Calculated properties

When a neutral vacant cadmium site in Li₄PdCdIn₂ [R3m, rhombohedral] (32 atoms per supercell) is calculated with DFT-PBE, the mean radial displacement of the defect's first coordination shell (positive outward) is -0.030 Å and the largest atomic shift in the host crystal is 0.181 Å.
We ran DFT (r2SCAN) on a neutral vacant selenium site (site 3 of 4) in TaNb₃Se₈ [P2/m, monoclinic] (24 atoms per supercell) and found that its mean radial displacement of the defect's first coordination shell (positive outward) is 0.341 Å and its largest atomic shift in the host crystal is 0.388 Å.
When a neutral vacant sulfur site in CdZnSSe [R3m, rhombohedral] (28 atoms per supercell) is calculated with DFT-PBEsol, the mean radial displacement of the defect's first coordination shell (positive outward) is -0.304 Å and the largest atomic shift in the host crystal is 0.587 Å.
We ran DFT-PBEsol on a neutral vacant molybdenum site in MoPt [P-6m2, hexagonal] (-1% biaxial strain in the (0001) plane, 36-atom supercell) and found that its mean radial displacement of the defect's first coordination shell (positive outward) is -0.031 Å and its largest atomic shift in the host crystal is 0.057 Å.
When a neutral Th-on-Ti antisite in ThTi2O6 [C2/c] (36-atom cell) is calculated with DFT (r2SCAN), the mean radial displacement of the defect's first coordination shell (positive outward) is 0.208 Å and the largest atomic shift in the host crystal is 0.541 Å.
We ran rev-vdW-DF2 on a neutral vacant tungsten site (site 1 of 3) in W₃MoTe₈ [Pmm2, orthorhombic] (24 atoms per supercell) and found that its mean radial displacement of the defect's first coordination shell (positive outward) is -0.075 Å and its largest atomic shift in the host crystal is 0.109 Å.
When a neutral Ag vacancy in AgCuPO4 [P21/c] (28-atom cell) is calculated with DFT (r2SCAN), the mean radial displacement of the defect's first coordination shell (positive outward) is 0.044 Å and the largest atomic shift in the host crystal is 0.213 Å.
We ran DFT (LDA) on neutral gallium on the phosphorus site (site 2 of 3) in In₃Ga₂P₃As₂ [Imm2, orthorhombic] (30 atoms per supercell) and found that its mean radial displacement of the defect's first coordination shell (positive outward) is 0.043 Å and its largest atomic shift in the host crystal is 0.072 Å.